F9 K3 Na1 Pd2 (P$\bar{3}$m1) was studied in DFT-r2SCAN, where its V/N equals 15.0 Å3/atom.

F6 Hf1 In2 (P$\bar{3}$m1) was studied in DFT-r2SCAN, where its V/N equals 21.1 Å3/atom.

Within DFT-r2SCAN, Ti2FeP (P21/m) is found to have a V/N of 14.1 Å3/atom.

NaPu2F6 (I4/mmm) was studied in r²SCAN+U, where its V/N equals 15.4 Å3/atom.

Cu1 Mn1 O6 Ta1 (P4$_{2}$nm) was studied in r²SCAN+U, where its V/N equals 10.2 Å3/atom.

F8 Ga2 Rb1 Tl1 (I$\bar{4}$) was studied in DFT-r2SCAN, where its V/N equals 17.4 Å3/atom.

Within r²SCAN+U, Ca1 Co2 O14 P4 (P1) is found to have a V/N of 11.8 Å3/atom.

Within r²SCAN+rVV10, C$_{8}$H$_{15}$ClN$_{4}$O$_{3}$ (P$\bar{1}$) is found to have a V/N of 8.9 Å3/atom.